rVV10 gives Sc2SiGeTe6 (space group R3) a computed min. direct gap of 0.883 eV.

PBEsol predicts that RbCdBiI6 (space group P312) (at 3 GPa) has a computed min. direct gap of 2.497 eV.

HSE06 gives Cd4STe3 (space group Cm) a computed min. direct gap of 1.249 eV.

PBEsol gives FrLiHgS2 (space group I-4m2) (+0.75% shear, axes [110] and [001]) a computed min. direct gap of 1.123 eV.